First-principles data

When silver at the indium position (AgIn) in zinc-blende indium phosphide (space group F-43m) (total spin moment of 1 μB in the -1 charge state and 0 μB in the -2 charge state) is calculated with DFT-r2SCAN (remark: such barriers missed their lab check, and real ones can be far lower), the classical electron capture barrier at charge -1 from the configuration coordinate diagram is 0.32 eV, the Marcus-theory energy barrier to electron capture, initial charge -1 is 0.42 eV and the Marcus barrier for valence-band hole capture by the -2 charge state is 0.48 eV. When the tin-hydrogen pair (Sn_Ga–H_i) in α-gallium nitride (M_tot = 1 μ_B at q = +1, M_tot = 0 μ_B at q = 0, metastable state at q = 0) is calculated with HISS (remark: one charge is never the lowest (negative U); such barriers missed their lab check, and real ones can be far lower), the classical electron capture barrier at charge +1 from the configuration coordinate diagram is 0.10 eV, the Marcus-theory energy barrier to electron capture, initial charge +1 is 0.11 eV, the classical hole capture barrier at charge 0 from the configuration coordinate diagram is 1.09 eV and the Marcus barrier for valence-band hole capture by the 0 charge state is 0.76 eV. When ruthenium at the titanium position (RuTi) in antiferrodistortive strontium titanate (total spin moment of 1 μB in the -1 charge state and 0 μB in the -2 charge state) is calculated with DFT-HSE06 (remark: the carrier changes its orbital on the way; depends on the cell's size; may include a distortion of the host itself; from an extrapolated curve; such barriers missed their lab check, and real ones can be far lower), the classical hole capture barrier at charge -2 from the configuration coordinate diagram is 1.78 eV. When the gold-germanium pair (AuSi–GeSi) in diamond cubic silicon (M_tot = 3 μ_B at q = 0, M_tot = 2 μ_B at q = -1, metastable state at q = -1) is calculated with DD-r2SCAN (remark: the spin is unsure; the pair isn't bound at some charges; from an extrapolated curve; such barriers missed their lab check, and real ones can be far lower), the classical electron capture barrier at charge 0 from the configuration coordinate diagram is 0.12 eV and the classical hole capture barrier at charge -1 from the configuration coordinate diagram is 0.72 eV.